Computed values

When the reaction O-Al(iBu)2* + H2O → O-Al(iBu)(OH)* + isobutane (co-reactant's ligand exchange; following O-H* + Al(iBu)3 → O-Al(iBu)2* + isobutane; the grafted Al is bonded to one O and one OH of the surface) on α-cristobalite SiO2(101) with a single-silanol surface concentration of 4.9 × 10¹⁴ cm⁻² (1.63 nm² supercell) is calculated with RPBE//r2SCAN+rVV10 (remark: not checked against measurements; includes a rearrangement of the surface), the adsorption energy prior to reaction (negative values indicate binding) is -0.55 eV.

When Nb_Hf–Sc_Hf in m-hafnium dioxide (charge -1, spin 1/2, about C1 symmetry, nucleus: Hf with 7 O at 2.05 to 2.26 Å, 3.29 Å from the atom with the most spin) is calculated with HSE06, the N↑ − N↓ in the atom's Voronoi cell is 0.000 electrons.